DFT results

r2SCAN ΔSCF on r2SCAN+rVV10 geometries run on (2×2)-O_hcp/Ru(0001) at θ_O = 0.25, C atom (in C2H6N; bonded to 3 H and N; C-N 1.46 Å) of the adsorbed product of the step Hf(NMe2)4 → Hf(NMe2)3* + NMe2*, surface coverage 0.99 nm⁻² (remark: not checked against measurements; the product may have lower forms) finished: core-level C 1s binding-energy shift (relative to C bonded to 3 H and N in gaseous Hf(NMe2)4, a mean over 8 such atoms, after adding the adsorbate-free surface's work function) = -0.38 eV, initial-state part of the C 1s shift (relative to C bonded to 3 H and N in gaseous Hf(NMe2)4, a mean over 8 such atoms, after adding the adsorbate-free surface's work function) = 2.27 eV, final-state (screening) part of the C 1s shift (relative to C bonded to 3 H and N in gaseous Hf(NMe2)4, a mean over 8 such atoms, after adding the adsorbate-free surface's work function) = -2.65 eV
optB88-vdW on rev-vdW-DF2 geometries run on bare Ir(111), ordered monolayer of the carboxylic acid C13H10O2 (R-COOH → RCOO* + ½ H2, R = biphenyl-4-yl), 3.93 molecules per nm², 2 per cell (remark: not checked against measurements; noisy by about 0.05 eV) finished: work function of the unfunctionalized surface = 5.78 eV
r2SCAN run on amorphous InGaO_x (In/Ga = 1/1), O atom (bonded to 3 In and 1 Ga; to 2 In and 1 Ga without the defect; 2.74 Å from the defect) at an O vacancy holding two H (charge 0; as two H on metals; the missing O was bonded to 3 Ga; nearest metals Ga at 1.6 Å, Ga at 2.1 Å, Ga at 2.4 Å, In at 3.3 Å and Ga at 3.4 Å) (remark: such values missed their lab check; a learned potential made the glass; includes a lasting rearrangement of the glass) finished: electric quadrupole coupling constant C_Q of the O-17 nucleus = 2.91 MHz, η_Q = 0.33
PBEsol ΔSCF on r2SCAN+rVV10 geometries run on chlorinated rutile TiO2(110), with 2.6 terminal Cl and 2.6 bridging Cl per nm², Ru atom (bonded to 4 O) of intact adsorbed RuO4, coverage 0.87 per nm² (remark: its lab check passed, but had no case like this; its calibration, in a metal, may not carry over; less sure, as electrons probably drifted into a level that the hole pulls down; functionals disagree widely; less sure for a transition metal in a compound) finished: BE(Ru 3d5/2) relative to E_vac of the surface prior to adsorption (single-line experimental calibration) = 292.58 eV
r2SCAN run on zinc-blende indium(III) phosphide (F-43m), Au-for-In substitution, charge-state-specific ground-state geometry finished: elastic dipole P at charge -2, Fermi level at the valence band maximum, with P_ij = P δ_ij (positive for expansion of the host) = -2.9 eV
HSE06-D3(BJ)//r2SCAN+rVV10 run on otherwise H-covered Si(001)-2×1, reaction SnH3* + H* → SnH2* + H2(g) (elimination from an adsorbed fragment; the group's H leaves with the other site's H) at the two atoms of one dimer (Si-SnH3 and Si-H), 2.36 nm² cell (remark: not checked against measurements; a state may be no true minimum; the path's product lies well above the lowest) finished: ΔE_r to the adsorbed state, before desorption = 2.01 eV, energy required to desorb the gaseous product = 0.05 eV
HISS run on V_O with added H near the a-HfO2/a-Al2O3 interface, 0.1 angstroms inside the Al2O3 (amorphous) from interface 1 (remark: one site in one model; the defect moves or rebonds away from this site; a lower structure may be missing; the passivant doesn't stay bonded at the defect; its depth differs with its charge; not checked against measurements) finished: E_bind of H (isolated-atom reference, positive = stable against loss of the atom), E_F at mid-gap of amorphous HfO2 = 2.68 eV
r2SCAN on HSE06 geometries run on corundum (aluminium oxide), La-for-Al substitution adjacent to an O self-interstitial, charge +1, spin 1/2, about C1 symmetry, nucleus: Al with 6 O at 1.77 to 1.96 Å, 1.78 Å from the atom with the most spin (remark: the isotropic part lacks core polarization) finished: ²⁷Al isotropic hyperfine coupling constant = -14.6 MHz, axial part b of the aluminum-27 hyperfine interaction (A∥ = A_iso + 2b) = 1.28 MHz
HSE06 run on monoclinic HfO2 (P21/c), F on O's site next to Mg on Hf's site, charge 0, spin 1/2, on the O site with 3 Hf at a mean 2.08 Å, about C1 symmetry (remark: this charge is never the stable one) finished: spin population summed over all F atoms = 0.00 electrons, spin population summed over all Hf atoms = -0.03 electrons, spin population summed over all Mg atoms = 0.00 electrons, spin population summed over all O atoms = 1.03 electrons
r2SCAN-D4//ωB97X-D3(BJ) run on gas-phase ion-pair formation e⁻ + ScCl2(NEt2) → ScCl(NEt2)⁺ + Cl⁻ + e⁻ (remark: not checked against measurements) finished: thermochemical threshold at 0 K = 7.41 eV
HSE06 on r2SCAN geometries run on NH2/NH-terminated a-Si3N4, reconstructed, then dosed with HF at 6.9 nm⁻², recoil ejection of SiF2(NH2)(NH3) from the surface, kick along the outward normal to the group fragment of 1 Si, 2 F, 2 N and 5 H as a whole, which has 1 Si-N bond to the surface and whose Si lies 1.24 Å below the highest atom, 1.16 nm² cell at 0 K (remark: not checked against measurements; a learned potential made the glass) finished: frozen-atom removal energy (to take neutral fragment of 1 Si, 2 F, 2 N and 5 H far away with every atom frozen) = 5.67 eV
r2SCAN run on 4H-silicon carbide (P63mc), Al-for-Si substitution adjacent to a Be-for-Si substitution, charge-state-specific ground-state geometry (remark: the pair may not be bound; not checked against measurements) finished: lowest of the three principal elastic dipole components, charge -2, Fermi level pinned to the VBM (positive = lattice dilation) = 0.7 eV, intermediate principal value of the force dipole tensor (elastic dipole, positive for dilation of the crystal) in the -2 charge state, E_F at the valence band top = 3.8 eV, most positive principal value of the elastic dipole tensor for charge state -2, Fermi level pinned at the VBM (positive for an expansive defect) = 10.2 eV
finite-field PBEsol run on SiO2(101) (α-cristobalite, 4.9 single silanols/nm²), those unreacted O-H bonds that were held in place (5 per cell) around the step O-Mo(NMe2)3* → O-MoH(NMe2)2* + MeN=CH2 (earlier: Mo(NMe2)4 binds at O-H and loses NMe2 as HNMe2), computational cell 1.6 nm² in area (remark: not checked against measurements; each bond is taken as a local mode) finished: pre-reaction IR intensity summed over their stretching modes, with the field perpendicular to the surface = 16 km/mol
PBEsol ΔSCF on HSE06+D3(BJ) geometries run on a-SiO2-coated MoS2 monolayer, Mo atom (bonded to 5 S at 2.35 to 2.39 Å; 4.1 Å from the defect's centre; 3.0 Å into the monolayer MoS2 from the other interface) at an S vacancy with added 2 F (charge -1; spin moment 1 μB; 0.7 Å into the monolayer MoS2 from the interface) in a stack (remark: atoms' shifts narrowly missed their lab check; one small model of the interface; includes a wider rearrangement of the stack; atoms move off their sites) finished: initial-state term of ΔE_B(Mo 3d) relative to the same atom in the defect-free model = -0.73 eV, final-state contribution to the Mo 3d core-level shift relative to the same atom without the defect = 0.02 eV
r2SCAN run on amorphous InZnO_x (In/Zn = 1/5), Zn atom (with a share of the trapped electrons; neighbours O at 1.90 and 2.11 Å; H at 1.60 Å; nearest metal Zn at 2.88 Å; 1.6 Å from the defect) at an O vacancy with one H 2.3 Å away (charge -1; as H on metal; the missing O was bonded to 1 In and 4 Zn; the metals nearest to the vacant site are Zn at 1.5 Å, Zn at 1.7 Å, Zn at 2.0 Å, Zn at 2.4 Å and In at 2.4 Å) (remark: not checked against measurements; a learned potential made the glass; it may ionize in a larger cell; metals trap two of the electrons, and in HSE06 such forms are almost never as stable as charge +1; without the cell's charged background, about 0.2 eV higher per unit of positive charge; with the core hole its sign may differ) finished: ΔE_B(Zn 1s, initial state) with respect to the pristine-film Zn average = 1.50 eV, initial-state chemical shift of the Zn 1s XPS binding energy from the same atom's defect-free value = 0.47 eV
ωB97X-D3(BJ) run on the transition state of the gas-phase ligand exchange Al(CH3)2Cl + SnCl4 → Al(CH3)Cl2 + Sn(CH3)Cl3, singlet path finished: imaginary frequency magnitude = 110 cm⁻¹, r(Cl–Sn) for the extra bond linking the two reactants = 2.61 Å, Cl–Sn Mayer BO (additional inter-reactant bond) = 0.47, overall charge on the first reactant's atoms by Hirshfeld (stockholder) partitioning = 0.10 e